{"compound": "Lu3Cu3SeS5", "space_group": "P31m", "system": "shear strain of +1.5% between the [1-100] and [11-20] directions", "method": "r²SCAN+D4", "calculated direct gap E_g,dir [eV]": 2.185}
{"compound": "Ac2SiCl2", "space_group": "P-3m1", "method": "rev-vdW-DF2", "VRH shear modulus G [GPa]": 24.16, "VRH Young's modulus [GPa]": 62.09, "second-order elastic constant C11 [GPa]": 84.36, "second-order elastic constant C12 [GPa]": 36.74, "second-order elastic constant C13 [GPa]": 37.17}
{"compound": "TiNi2Ga", "space_group": "P4/mmm", "method": "HSE06", "calculated E_gap [eV]": 0.00}
{"compound": "caesium manganese chloride", "space_group": "Pm-3m", "system": "+3% (001) biaxial strain", "method": "LDA+U", "highest spin moment of any atom [Bohr magnetons]": 4.524}